According to RPBE//rev-vdW-DF2, the TaBr$_5$* + Si* -> TaBr$_4$* + SiBr* step on the Si-terminated TaSi$_2$(10$\bar{1}$2) slab (remark: the barrier may be far too high, as the path may not begin at the reactant's lowest pose) has an activation barrier from reactants adsorbed at infinite separation of 1.38 eV.

According to transition-state theory on rev-vdW-DF2//r²SCAN+rVV10, the reaction HfCp(NMe2)3 → C11H22HfN3* + H* (by C-H scission; HfCp(NMe2)3 = (cyclopentadienyl)tris(dimethylamido)hafnium) at a full inhibitor layer of isopropanol (bound by iPrOH → C3H7O* + ½ H2; 3.8 per nm²) on clean ruthenium (0001) surface (surface cell area 1.57 nm², p = 10 Pa) (remark: not checked against measurements; assumes that the H is carried off; the inhibitors move aside, over an unknown barrier; with estimated vibrations) has a log10 of the site-normalized net reaction rate in s⁻¹ at 150 °C, with competing channels neglected of -15.2, a log10 of the site-normalized net reaction rate in s⁻¹ at 250 °C, with competing channels neglected of -13.6 and a log10 of the site-normalized net reaction rate in s⁻¹ at 350 °C, with competing channels neglected of -12.5.

At the r2SCAN level, interstitial Ge in a-SiN:H with 20 at.% H (net charge +2, mean of per-cell minimum-energy sites) (remark: this method missed its lab check; the glass is a bond-switching model; the guest binds to a flaw of the glass in some cells) shows a nearest-neighbor distance of Ge of 1.90 Å.

According to scalar-relativistic ωB97M-V, an isolated neutral H–Cr atom pair (lowest electronic state obtained, classical binary collision, repulsive part of the potential only, energy in the centre-of-mass frame) (remark: not checked against measurements) has a cross section for momentum transfer at an energy of 100 eV of 0.779 Å², a cross section for momentum transfer at an energy of 300 eV of 0.354 Å², a cross section for momentum transfer at an energy of 1000 eV of 0.117 Å² and a cross section for momentum transfer at an energy of 3000 eV of 0.0322 Å².